| Formula | Case | Method | Remark | Result |
|---|---|---|---|---|
| H-saturated Si(100)-2×1 (two H per dimer, one on each Si) | band of the rock of CH3 bonded to Si (mixed with the antisymmetric Si-C stretch of CH3 bonded to Si; the 3rd highest in wavenumber of 3 such; 3 modes per cell) at the reacting site after the step Si-H* + SiMe3(NMe2) → Si-SiMe3* + HNMe2, 1.2 nm² cell | rev-vdW-DF2 | not checked against measurements; the product may have lower forms | IR intensity per cell with the field normal to the surface 1.1 km/mol |
| amorphous SiO2 with a surface OH density of 4.1 nm⁻² | band of the O-H stretch of OH bonded to Si (one mode per cell) at the reacting site after the step O-H* + O-SiMe2(NMe2)* → (O)2SiMe2* + HNMe2 (earlier: SiMe2(NMe2)2 binds at O-H and loses NMe2 as HNMe2), 1.5 nm² cell | r2SCAN+rVV10 | not checked against measurements; one small patch, and a learned potential made the glass; the product may have lower forms | IR intensity per cell with the field normal to the surface 42 km/mol |
| hydroxylated (-111) face of monoclinic-phase HfO2 with singly coordinated OH at 2.3 nm⁻² and bridging OH at 2.3 nm⁻² | band of the O-H stretch of OH bonded to Hf (one mode per cell) at the reacting site before the step O-H* + MoO2Cl2 → O-MoO2Cl* + HCl, 1.3 nm² cell | rev-vdW-DF2 | not checked against measurements | IR intensity per cell with the field normal to the surface 12 km/mol |
| Ge(100)-(2×1) with coadsorbed OH and H (one pair per dimer, all OH along one edge of the dimer row) | band of the bend of OH bonded to Ge (4 modes per cell) at the reacting site before the step O-H* + SiMe3(NMe2) → O-SiMe3* + HNMe2, 1.3 nm² cell | DFT-PBEsol | not checked against measurements; rough, from few k-points | infrared intensity per cell, sum of the two in-plane polarizations 940 km/mol |
| AlN(0001) covered by 3/4 ML NH2 + 1/4 ML NH3 at Al atop sites | band of the antisymmetric N-H stretch of weakly hydrogen-bonded NH2 bonded to Al (6 modes per cell), 1.0 nm² cell | rev-vdW-DF2 | not checked against measurements; the slab has an unscreened polarization field | IR intensity per cell with the field normal to the surface 0.9 km/mol |
| β-Si3N4(0001) with 6.0 NH2 and 6.0 NH per nm² | band of the antisymmetric N-C stretch of CH3 bonded to N (mixed with the rock of CH3 bonded to N; one mode per cell) at the reacting site after the step N-H* + HfCp(NMe2)3 → N-Hf(C5H5)(NMe2)2* + HNMe2, 1.5 nm² cell | DFT-PBEsol | not checked against measurements; the product may have lower forms | IR intensity per cell with the field normal to the surface 22 km/mol |